DFT results

Compound  Symmetry  Case  Theory  Remark  Result
reaction Cu(hfac)(vtms)* → Cu(hfac)* + vtms* on Al-terminated θ-CuAl2(001) precovered with 13.7 H per nm²  -  1.83 nm² cell, hfac: hexafluoroacetylacetonate, vtms: vinyltrimethylsilane, SiC5H12  harmonic transition-state theory on optB88-vdW//rev-vdW-DF2  the same calculation in rev-vdW-DF2 missed its lab check on clean surfaces' barriers; the surface itself rearranges; the layer rearranges into a higher form than its reference, and a lower one may exist; it may split as it lands; the barrier may be far too high, as the path may not begin at the reactant's lowest pose; the saddle has no imaginary mode on a rigid slab; may include a further rebuilding of the surface; may be too fast, as any rise to the separated fragments isn't counted; further bonds break past the saddle  200 °C forward rate constant, log10(k/s⁻¹) -1.4; 300 °C forward rate constant, log10(k/s⁻¹) 1.0; 400 °C forward rate constant, log10(k/s⁻¹) 2.8
4H-SiC  -  Si–Ti complex (Si_C–Ti_Si), ground-state structure at each charge state q  HSE06  not checked against measurements  minimum principal component of the elastic dipole tensor for q = 0 (positive = expansive) 14.8 eV; intermediate eigenvalue of the elastic dipole tensor in charge state 0 (positive for lattice expansion) 33.0 eV; largest eigenvalue of the defect force-dipole tensor at charge 0 (positive when the defect expands the lattice) 33.0 eV
ZnO  -  interstitial Fe atom (Fe_i), at the lowest point of the migration energy curve  HSE06  a rival form or path lies close; not checked against measurements  charge-state +2 relaxation volume, Fermi level pinned to the valence band edge 16.1 Å3; relaxation volume in charge state +2 with the Fermi level at the conduction band minimum 21.3 Å3
surface-hydroxylated α-Al2O3(0001) with bridge-bonded OH at an areal density of 15.3 nm⁻²  -  band of the antisymmetric deformation of CH3 bonded to O (mixed with the umbrella of CH3 bonded to O; 4 modes per cell) at the reacting site after the step O-H* + SiPh(OMe)3 → O-SiPh(OMe)2* + MeOH, 1.4 nm² per periodic cell  PBEsol  not checked against measurements; the product may have lower forms; rough, from few k-points  IIR per cell (in-plane, x + y) 21 km/mol
GaN  -  interstitial P atom (P_i), neutral charge state with 1 unpaired electron  r2SCAN  -  smallest eigenvalue of the on-site force-constant matrix of P 3.5 eV/Å²; intermediate principal on-site spring constant k_mid of phosphorus 30.1 eV/Å²; on-site force constant of P along the stiffest direction 45.1 eV/Å²
RuAl  #221  atomic H_ads on the (110) face, (5 4 -1) vicinal without reconstruction, 10.9 Å wide terraces separated by steps running along [1-11], H–H spacing 10.3 Å parallel to the steps  r2SCAN+rVV10 on rescaled PBEsol geometries  this method missed its lab check; run without spin, though a magnetic state may lie lower  step-edge binding energy Eb (most favourable terrace site to most favourable step site, positive for attraction to the step) -0.06 eV; step energy change Δβ per unit length (H moved from terrace to step) 6 meV/Å; log₁₀(θ_step/θ_terrace) for the most favorable step and terrace sites in the dilute Boltzmann limit at 25 °C -1.0; log₁₀(θ_step/θ_terrace) for the most favorable step and terrace sites in the dilute Boltzmann limit at 200 °C -0.6; log₁₀(θ_step/θ_terrace) for the most favorable step and terrace sites in the dilute Boltzmann limit at 400 °C -0.4
bare Rh(111) following iodine adsorption, 1.3 × 10¹⁴ cm⁻² I added  -  reaction 1/2 I2(g) → I(surface), 0.75 nm² slab cell  r2SCAN+rVV10  this method missed its lab check; its electronic state is in doubt; r2SCAN+rVV10's magnetism here may be an artefact  mean reaction energy between zero coverage and this coverage -2.52 eV
Sn-decorated Σ9 (221)[1-10] symmetric tilt grain boundary in bcc Mo  -  substitutional at Mo site, 1.12 solute atoms/nm²  r2SCAN + Landauer transport  this method missed its lab check on pure metals' clean boundaries; may not be converged  solute contribution to the specific grain boundary resistance -0.017 fΩ m²; Sharvin-corrected specific resistance 0.877 fΩ m²; electron reflection coefficient R (mean) 51.2 %; Landauer–Büttiker conductance per unit area 0.5838 ×10¹⁵ S/m²